Zn2Pd4Ca3 [C2/m, #12]
functional: r2SCAN
occupation n_4d per Pd atom: 9.6
Pd 4d-band center vs. E_F (occupied states): -3.03 eV
occupation n_3d per Zn atom: 10
Zn 3d-band center vs. E_F (occupied states): -7.30 eV

Pd12ZrLa3 [P4/mmm, #123]
functional: r2SCAN
occupation n_4d per Pd atom: 9.3
Pd 4d-band center vs. E_F (occupied states): -2.91 eV

CuPd4Mg5 [P4/mmm, #123]
functional: r2SCAN
occupation n_4d per Pd atom: 9.7
Pd 4d-band center vs. E_F (occupied states): -3.26 eV
occupation n_3d per Cu atom: 9.9
Cu 3d-band center vs. E_F (occupied states): -3.06 eV

pyrite-type RhSe2 [Pa-3]
functional: r2SCAN
occupation n_4d per Rh atom: 8.1
Rh 4d-band center vs. E_F (occupied states): -3.33 eV
occupation n_4p per Se atom: 4.1
Se 4p-band center vs. E_F (occupied states): -4.92 eV

Mo14NbSc [Cmmm, #65]
functional: r2SCAN
occupation n_3d per Sc atom: 2.0
Sc 3d-band center vs. E_F (occupied states): -1.71 eV
occupation n_4d per Nb atom: 4.2
Nb 4d-band center vs. E_F (occupied states): -2.34 eV
occupation n_4d per Mo atom: 5.2
Mo 4d-band center vs. E_F (occupied states): -2.63 eV

Ag2Zr(BO3)2 [C2/m]
functional: r2SCAN
occupation n_4d per Ag atom: 9.9
occupied Ag 4d band centre relative to the VBM: -1.60 eV
occupation n_4d per Zr atom: 1.8
occupied Zr 4d band centre relative to the VBM: -4.55 eV
occupation n_2p per B atom: 1.0
occupied B 2p band centre relative to the VBM: -5.14 eV

Pr2Rh3Ge5 [Ibam]
functional: r2SCAN
occupation n_4p per Ge atom: 2.7
Ge 4p-band center vs. E_F (occupied states): -3.41 eV

Au5Sr6P [Immm, #71]
functional: r2SCAN
occupation n_5d per Au atom: 9.9
Au 5d-band center vs. E_F (occupied states): -4.60 eV
occupation n_3p per P atom: 4.9
P 3p-band center vs. E_F (occupied states): -2.04 eV

SnInCd2Pd2Li2 [P-4m2, #115]
functional: r2SCAN
occupation n_5p per In atom: 2.9
In 5p-band center vs. E_F (occupied states): -2.73 eV
occupation n_5s per Sn atom: 1.5
Sn 5s-band center vs. E_F (occupied states): -7.80 eV
occupation n_5p per Sn atom: 3.4
Sn 5p-band center vs. E_F (occupied states): -3.04 eV

SnWTi2 [P4/mmm, #123]
functional: r2SCAN
occupation n_3d per Ti atom: 3.0
Ti 3d-band center vs. E_F (occupied states): -1.79 eV
occupation n_5d per W atom: 5.1
W 5d-band center vs. E_F (occupied states): -1.88 eV
occupation n_5s per Sn atom: 1.3
Sn 5s-band center vs. E_F (occupied states): -8.70 eV

Ru5W2SiB2 [P4/mbm, #127]
functional: r2SCAN
occupation n_5d per W atom: 4.7
W 5d-band center vs. E_F (occupied states): -3.40 eV
occupation n_4d per Ru atom: 7.3
Ru 4d-band center vs. E_F (occupied states): -3.70 eV
occupation n_3p per Si atom: 2.6
Si 3p-band center vs. E_F (occupied states): -5.09 eV

C6H12N2O8 [P21/c, #14]
functional: r2SCAN+rVV10
occupation n_2p per C atom: 2.1
occupied C 2p band centre relative to the VBM: -5.58 eV
occupation n_1s per H atom: 0.5
occupied H 1s band centre relative to the VBM: -6.36 eV
occupation n_2p per O atom: 4.7
occupied O 2p band centre relative to the VBM: -3.24 eV

ZnCuTi [P-62m, #189]
functional: r2SCAN
occupation n_3d per Ti atom: 3.1
Ti 3d-band center vs. E_F (occupied states): -1.58 eV
occupation n_3d per Cu atom: 9.7
Cu 3d-band center vs. E_F (occupied states): -3.49 eV
occupation n_3d per Zn atom: 9.9
Zn 3d-band center vs. E_F (occupied states): -7.25 eV

(NHXeSF5)(AsF6) [P-1]
functional: r2SCAN+rVV10
occupation n_4s per As atom: 0.6
occupied As 4s band centre relative to the VBM: -9.48 eV
occupation n_4p per As atom: 0.9
occupied As 4p band centre relative to the VBM: -5.67 eV
occupation n_2p per N atom: 3.7
occupied N 2p band centre relative to the VBM: -3.21 eV

Ni2CaAs2 [P4/nmm, #129]
functional: r2SCAN
occupation n_3d per Ni atom: 8.9
Ni 3d-band center vs. E_F (occupied states): -2.04 eV
occupation n_4s per As atom: 1.7
As 4s-band center vs. E_F (occupied states): -11.69 eV
occupation n_4p per As atom: 4.0
As 4p-band center vs. E_F (occupied states): -4.08 eV

Al5Sr4Ge6 [Cmc21, #36]
functional: r2SCAN
occupation n_3p per Al atom: 2.0
Al 3p-band center vs. E_F (occupied states): -4.44 eV
occupation n_4s per Ge atom: 1.4
Ge 4s-band center vs. E_F (occupied states): -8.61 eV
occupation n_4p per Ge atom: 3.4
Ge 4p-band center vs. E_F (occupied states): -2.74 eV

C2H5ClCuO4 [P21/c, #14]
functional: r2SCAN+rVV10
occupation n_3d per Cu atom: 9.2
occupied Cu 3d band centre relative to the VBM: -2.06 eV
occupation n_1s per H atom: 0.5
occupied H 1s band centre relative to the VBM: -6.36 eV
occupation n_2p per C atom: 2.2
occupied C 2p band centre relative to the VBM: -5.92 eV

Yb2NCl3 [P-1, #2]
functional: r2SCAN
occupation n_5d per Yb atom: 1.1
occupied Yb 5d band centre relative to the VBM: -5.07 eV
occupation n_4f per Yb atom: 13.7
occupied Yb 4f band centre relative to the VBM: -0.49 eV
occupation n_2p per N atom: 3.7
occupied N 2p band centre relative to the VBM: -4.69 eV

PtSe [P42/mmc, #131]
functional: r2SCAN
occupation n_5d per Pt atom: 8.8
occupied Pt 5d band centre relative to the VBM: -2.50 eV
occupation n_4p per Se atom: 4.3
occupied Se 4p band centre relative to the VBM: -4.13 eV

NiAlSn [F-43m]
functional: r2SCAN
occupation n_3d per Ni atom: 8.9
Ni 3d-band center vs. E_F (occupied states): -2.29 eV
occupation n_3p per Al atom: 2.1
Al 3p-band center vs. E_F (occupied states): -4.06 eV
occupation n_5s per Sn atom: 1.3
Sn 5s-band center vs. E_F (occupied states): -7.97 eV

Ir2GaBa4O10 [Cmc21, #36]
functional: r2SCAN
occupation n_5p per Ba atom: 5.9
occupied Ba 5p band centre relative to the VBM: -11.79 eV
occupation n_4s per Ga atom: 0.5
occupied Ga 4s band centre relative to the VBM: -6.61 eV
occupation n_4p per Ga atom: 0.7
occupied Ga 4p band centre relative to the VBM: -4.49 eV

SnPtDy [P-62m, #189]
functional: r2SCAN
occupation n_5d per Dy atom: 2.1
Dy 5d-band center vs. E_F (occupied states): -2.92 eV
occupation n_5d per Pt atom: 9.0
Pt 5d-band center vs. E_F (occupied states): -3.79 eV
occupation n_5s per Sn atom: 1.3
Sn 5s-band center vs. E_F (occupied states): -8.11 eV

ZrTiAs [I4/mmm]
functional: r2SCAN
occupation n_4d per Zr atom: 3.2
Zr 4d-band center vs. E_F (occupied states): -2.33 eV
occupation n_3d per Ti atom: 3.0
Ti 3d-band center vs. E_F (occupied states): -1.45 eV
occupation n_4s per As atom: 1.5
As 4s-band center vs. E_F (occupied states): -12.10 eV

PtLaO3 [Pbcm, #57]
functional: r2SCAN
occupation n_5d per La atom: 1.1
occupied La 5d band centre relative to the VBM: -3.37 eV
occupation n_4f per La atom: 0.2
occupied La 4f band centre relative to the VBM: -2.13 eV
occupation n_5d per Pt atom: 7.9
occupied Pt 5d band centre relative to the VBM: -2.87 eV

C17H16Cl2N2 [P-1, #2]
functional: r2SCAN+rVV10
occupation n_3p per Cl atom: 5.1
occupied Cl 3p band centre relative to the VBM: -3.14 eV

C14H12CdN4O5S2 [C2/c]
functional: r2SCAN+rVV10
occupation n_2p per N atom: 3.6
occupied N 2p band centre relative to the VBM: -3.70 eV
occupation n_1s per H atom: 0.6
occupied H 1s band centre relative to the VBM: -6.60 eV
occupation n_3p per S atom: 4.4
occupied S 3p band centre relative to the VBM: -1.76 eV

Ga6RhY [P4/mmm, #123]
functional: r2SCAN
occupation n_4d per Y atom: 2.0
Y 4d-band center vs. E_F (occupied states): -2.69 eV
occupation n_4d per Rh atom: 8.4
Rh 4d-band center vs. E_F (occupied states): -2.90 eV
occupation n_4s per Ga atom: 1.0
Ga 4s-band center vs. E_F (occupied states): -7.08 eV

Bi3GaPd12 [P4/mmm, #123]
functional: r2SCAN
occupation n_4d per Pd atom: 9.3
Pd 4d-band center vs. E_F (occupied states): -2.97 eV
occupation n_4s per Ga atom: 1.3
Ga 4s-band center vs. E_F (occupied states): -6.69 eV
occupation n_4p per Ga atom: 1.9
Ga 4p-band center vs. E_F (occupied states): -4.14 eV

Zn3AuCa2Ge4 [P-4m2, #115]
functional: r2SCAN
occupation n_4p per Ge atom: 3.7
Ge 4p-band center vs. E_F (occupied states): -3.12 eV

Cu2CrTi3S8 [R-3m]
functional: r2SCAN
occupation n_3d per Cu atom: 9.6
Cu 3d-band center vs. E_F (occupied states): -2.63 eV
occupation n_3d per Cr atom: 4.7
Cr 3d-band center vs. E_F (occupied states): -3.01 eV
occupation n_3d per Ti atom: 2.6
Ti 3d-band center vs. E_F (occupied states): -3.52 eV

Rb3NaNp2Te6 [C2/m]
functional: r2SCAN+rVV10
occupation n_4p per Rb atom: 6.0
occupied Rb 4p band centre relative to the VBM: -10.78 eV
occupation n_6d per Np atom: 2.3
occupation n_5f per Np atom: 4.0
occupied Np 5f band centre relative to the VBM: -0.75 eV
occupation n_5s per Te atom: 1.7

AuPd12Fe3 [P4/mmm, #123]
functional: r2SCAN
occupation n_3d per Fe atom: 6.3
Fe 3d-band center vs. E_F (occupied states): -4.06 eV
occupation n_4d per Pd atom: 9.3
Pd 4d-band center vs. E_F (occupied states): -2.82 eV
occupation n_5d per Au atom: 9.7
Au 5d-band center vs. E_F (occupied states): -4.14 eV